Computed values

formula	case	functional	shortest Ta–S separation, defect charge +5 [Å]	shortest Ta–S separation, defect charge +4 [Å]	shortest Ta–S separation, defect charge +3 [Å]	shortest Ta–Zn separation, defect charge +2 [Å]	shortest Ta–Zn separation, defect charge +1 [Å]	shortest Ta–S separation, defect charge -1 [Å]
cubic ZnS	Ta interstitial defect	r²SCAN	2.26	2.32	2.56	2.64	2.45	2.42